Calculated properties

Calculations on a neutral O vacancy (site 6 of 6) in Gd5V2O12 [C2] (38-atom cell, from the pure elements) with PBEsol yield a defect formation enthalpy ΔH_f of 4.37 eV.

With rev-vdW-DF2, we obtain for SnGeS3 [P2_1/c, monoclinic] an effective mass of electrons of 0.83 m0.

With PBEsol, we obtain for a (010)-oriented InAlS2 surface [Ima2, orthorhombic] (13.5 Å thick) a specific surface energy of 0.44 J m-2.

Calculations on a (100)-oriented Sc4Ge2O surface [I4/mmm, tetragonal] (6.2 Å thick) with HSE06 yield a calculated band gap of 0.00 eV.

Calculations on Au on the Pd site (AuPd) in PdCuAl2 [Fm-3m, cubic] (1 of 8 replaced) with MACE-MPA-0 (machine-learned potential) yield an energy of substitution of 1.27 eV.

Calculations on the (001) surface of Tl2HgBr4 [C2/m] (7.4 Å film) with BEEF-vdW yield an ionisation energy of 6.02 eV.

Calculations on a (10-10)-oriented Mn2Ga2Ge surface [P-3m1, trigonal] (10.6 Å thick) with HSE06 yield a calculated band gap of 0.00 eV.

Calculations on a (001)-oriented slab of WCr (~13 Å thick ({110} of the parent cubic lattice), outermost Cr replaced by V) with PBEsol yield an E_vac − E_F of 4.96 eV.